Computed values

Within optB88-vdW, Mo_Ta in Ca2LaTaO6 in R-3, rhombohedral (on 1 of 7 sublattice sites) (remark: doubtful: it includes the strain energy of another functional's geometry) is found to have a substitution energy E_sub of 4.13 eV. P_O (next to 2 Ti) in K2NiF4-type strontium orthotitanate (on 1 of 20 sublattice sites) was studied in r²SCAN, where its substitution energy E_sub equals 8.58 eV. Within GGA-PBEsol, Fe substituting for Ni in Nb3Ni in Pm-3n (1 in 8) is found to have a substitution energy E_sub of 0.14 eV. Within PET-OMat-S (machine-learned potential), Os_Ir (site 2 of 2) in Mg3IrO6 in R-3, rhombohedral (on 1 of 4 sublattice sites) (remark: not the ground state) is found to have a substitution energy E_sub of -1.76 eV.